Calculated properties

gas-phase dissociative ionization e⁻ + AcOtBu → (CH3)3COCO⁺ (as loosely held pieces) + CH3 + 2 e⁻, parent molecule: tert-butyl acetate / CCSD(T)//ωB97X-D3(BJ) / thermochemical threshold energy at 0 K: 9.72 eV
reaction HF + Hf(OH)$_3$(NH$_2$) → NH$_3$ + HfF(OH)$_3$ in aqueous solution, in pure water, 1 M undissociated molecules, continuum solvation only / ωB97M-V/C-PCM//B3LYP-D4 (remark: checked against only a few measurements) / Gibbs energy of reaction at 25 °C: -118.0 kJ/mol